With optB88-vdW, we obtain for Lu substituting for Mo in scheelite-type BaMoO4 (I41/a) (1 in 4) a total spin moment per cell of 3 Bohr magnetons and a largest local magnetic moment (spin contribution) of 0.453 Bohr magnetons.
Calculations on NbHf3Sc2N6 (C2/m) with r2SCAN+SOC yield a N(E) within ~0.4 eV of EF of 0.247 states/eV per atom.
With PET-MAD-S 1.6+D3(BJ) (machine-learned potential), we obtain for SrMg2F6 (P-31m) a Hill-averaged shear modulus GH of 36.75 GPa, an E_Hill of 95.25 GPa, a C11 of 132.1 GPa, a C12 of 59.49 GPa, a C13 of 56.17 GPa and a C33 of 100.1 GPa.
Calculations on IrKCs2H6 (Fm-3m) with DFT (r2SCAN) yield a calculated largest spacing between adjacent energy levels near the Fermi level of 3.006 eV and a calculated occupied-unoccupied gap of 3.006 eV.
Calculations on GaAlP2 (R-3m) with DFT (r2SCAN) yield an atomic volume of 20.8 Å3/atom.
Calculations on F incorporated on the O sublattice in OsOCl2 (Immm) (on 1 of 9 sublattice sites) with HSE06+D3(BJ) (remark: doubtful) yield a substitutional energy of -0.21 eV.
With PBEsol+DMFT, we obtain for a (100)-oriented IrNbSr surface (P4/nmm) (slab thickness = 4.5 Å) a maximum PM-phase persistent d-shell moment of 0.490 Bohr magnetons, a largest instantaneous d-shell magnetic moment of 1.818 Bohr magnetons and a quasi-particle mass in units of the bare band mass of 1.253.
Calculations on InSbNb2O8 (C2) with vdW-DF2 (remark: doubtful: it includes the strain energy of another functional's geometry) yield a ΔE_mix vs. C2/c InNbO4 and C2/c SbNbO4 of 18.52 meV/atom.